Calculations on a perfect crystal of L12 Al3Sc (mode I loading normal to (111) at 0 K, fixed cross-section, no shear, slip suppressed by the minimum cell size, tension positive) with r2SCAN yield a tensile stress at 18% strain of 16.2 GPa, a tensile stress at 21% strain of 16.4 GPa, a tensile stress at 21.75% strain of 16.4 GPa, a tensile stress at 22.5% strain of 16.3 GPa, a tensile stress at 24% strain of 16.1 GPa and a tensile stress at 27% strain of 15.6 GPa.

With PBEsol on HSE06 geometries, we obtain for Ag on Zr's site in monoclinic ZrO2 [P21/c] (charge -2, spin 1/2, about C1 symmetry, nucleus: Zr with 7 O at 1.99 to 2.28 Å, 3.71 Å from the atom with the most spin) (remark: not checked against measurements) a ⁹¹Zr nuclear quadrupole coupling constant (NQCC) of -24.0 MHz.

Calculations on the reaction Si-O + H2 → Si-H + H-O of one molecule with one Si-O bond in La$_2$Si$_2$O$_7$ (amorphous) (a single Si–O bond of 1.59 Å picked for a low-lying TS, where the attacked Si has 4 O neighbours and the leaving O has 1 Si and 2 La, inclined at 94° and 114° to the bond, in the reacted structure) with r2SCAN+rVV10 (remark: a learned potential made the glass; other bonds change too; the attacked bond doesn't fully break) yield a Si···O separation of the attacked centre and the leaving atom of 1.69 Å, a Si···H separation of the attacked centre and the guest molecule's attacking atom of 1.65 Å, a r(attacking H···transferred H) of 2.24 Å and a separation between the departing oxygen and the hydrogen being transferred of 0.98 Å.

Calculations on CH$_2$ on the Ir(111) surface at a hexafluoroacetylacetonate precoverage of 1.9 nm⁻² (1.61 nm² cell, hfac: hexafluoroacetylacetonate) with rev-vdW-DF2 (remark: this method missed its lab check on clean surfaces; an adsorbed state may be short-lived; the clean surface's cell may differ in width) yield an E$_{ads}$ − E$_{ads}$(clean surface), positive if weaker of 0.00 eV.